Comparing methods with experiment: density

BaY2Se4 (Pnma)
- expt.: 5.17 g/cm³ (CaFe2O4 type, X-ray)
- expt.: 5.23 g/cm³ (CaFe2O4 type, pycnometric)
- calculated, r2SCAN+rVV10: 5.21 g/cm³
- calculated, r²SCAN: 5.14 g/cm³

orthorhombic CaMoO3
- expt.: 5.171 g/cm³ (perovskite type, X-ray cell volume)
- calculated, PBEsol: 5.28 g/cm³
- calculated, HSE06: 5.17 g/cm³
- calculated, PBE: 5.09 g/cm³

MoO(PO4) (P4/n)
- expt.: 4.06 g/cm³ (single crystal, directly measured density)
- expt.: 4.19 g/cm³ (single crystal, X-ray density, X-ray diffraction)
- calculated, r2SCAN+U+rVV10: 4.32 g/cm³
- calculated, r2SCAN+rVV10: 4.32 g/cm³
- calculated, PBEsol: 4.236 g/cm³

CsMnF4·2H2O (C2/c)
- expt.: 3.19 g/cm³ (monoclinic, C2/c, measured density)
- calculated, r2SCAN+U: 3.22 g/cm³